Calculated properties

| Crystal | Space group | Case | Method | Remark | Result |
|---|---|---|---|---|---|
| orthorhombic Ca2Pt2Cd | Immm, #71 | (100) surface orientation, [010] transport direction, no grain boundaries, purely diffuse surface scattering | r2SCAN + a Boltzmann size-effect model | not checked against measurements; its bulk resistivity comes from a calculation that missed its lab check | square-wire resistivity at 295 K (5 nm wide) 30.4 μΩ cm; square-wire resistivity at 295 K (10 nm wide) 20.8 μΩ cm; square-wire resistivity at 295 K (20 nm wide) 15.7 μΩ cm |
| Nb3B4 | Immm | (010) top surface, current along [100], single crystal with fully diffuse surfaces | r2SCAN + a Boltzmann size-effect model | not checked against measurements; its bulk resistivity comes from a calculation that missed its lab check | square-wire resistivity at 295 K (5 nm wide) 25.0 μΩ cm; square-wire resistivity at 295 K (10 nm wide) 16.1 μΩ cm; square-wire resistivity at 295 K (20 nm wide) 11.8 μΩ cm |
| orthorhombic YCoSi2 | Cmcm, #63 | (010) surface orientation, [001] transport direction, no grain boundaries, purely diffuse surface scattering | r2SCAN + a Boltzmann size-effect model | not checked against measurements; its bulk resistivity comes from a calculation that missed its lab check | square-wire resistivity at 295 K (5 nm wide) 26.2 μΩ cm; square-wire resistivity at 295 K (10 nm wide) 21.0 μΩ cm; square-wire resistivity at 295 K (20 nm wide) 18.3 μΩ cm |
| monoclinic Ni3Sn4 | C2/m, #12 | Fuchs–Sondheimer p = 0, no grain-boundary scattering, averaged over orientations | RPBE + a Boltzmann size-effect model | not checked against measurements; its bulk resistivity comes from a calculation that missed its lab check | square-wire resistivity at 295 K (5 nm wide) 52.4 μΩ cm; square-wire resistivity at 295 K (10 nm wide) 34.9 μΩ cm; square-wire resistivity at 295 K (20 nm wide) 26.1 μΩ cm; square-wire resistivity at 295 K (50 nm wide) 21.0 μΩ cm |
| orthorhombic LuAlSi | Cmcm, #63 | (011) surface orientation, [100] transport direction, no grain boundaries, purely diffuse surface scattering | r2SCAN + a Boltzmann size-effect model | not checked against measurements; its bulk resistivity comes from a calculation that missed its lab check | square-wire resistivity at 295 K (5 nm wide) 30.5 μΩ cm; square-wire resistivity at 295 K (10 nm wide) 20.7 μΩ cm; square-wire resistivity at 295 K (20 nm wide) 15.5 μΩ cm |
| orthorhombic LuCu2 | Imma, #74 | (010) surface orientation, [100] transport direction, no grain boundaries, purely diffuse surface scattering | r2SCAN + a Boltzmann size-effect model | not checked against measurements; its bulk resistivity comes from a calculation that missed its lab check | square-wire resistivity at 295 K (5 nm wide) 22.8 μΩ cm; square-wire resistivity at 295 K (10 nm wide) 17.7 μΩ cm; square-wire resistivity at 295 K (20 nm wide) 15.2 μΩ cm |